{"formula": "VTe2", "sg": "P-6m2", "case": "+1% biaxial strain in the (0001) plane", "xc": "DFT-LDA", "largest spin moment on one atom [μB]": 1.087}
{"formula": "HgCaNaSb", "sg": "F-43m", "xc": "r2SCAN meta-GGA", "hole mass (harmonic mean over directions) [m_e]": 0.157}
{"formula": "Ga6PAs5", "sg": "C222", "xc": "DFT (PBEsol)", "remark": "without LO-TO splitting", "highest zone-center phonon [cm-1]": 345}
{"formula": "CuNiSrSi", "sg": "P-6m2", "xc": "DFT (PBEsol)", "remark": "without LO-TO splitting", "highest zone-center phonon [cm-1]": 356}